With rev-vdW-DF2, we obtain for a single Rh-for-Ta substitution 0.9 Å deep in the N-terminated ε-TaN(10-11) slab (remark: a host atom moved far off its site) a height of Rh above the clean surface's top atoms of -1.26 Å, a displacement of Rh from the lattice site of 0.40 Å, a distance from Rh to the nearest N of 2.07 Å, a distance from Rh to the nearest Ta of 2.52 Å, a Bader charge of Rh of -0.27 e and a largest displacement of a host atom of 1.32 Å.
With rev-vdW-DF2, we obtain for one rhodium atom incorporated on the titanium sublattice of Al3Ti at 4.0 Å below the aluminum-terminated (110) face a height of Rh above the clean surface's top atoms of -4.07 Å, a displacement of Rh from the lattice site of 0.05 Å, a distance from Rh to the nearest Al of 2.61 Å, a Bader charge of Rh of -2.00 e and a largest displacement of a host atom of 0.08 Å.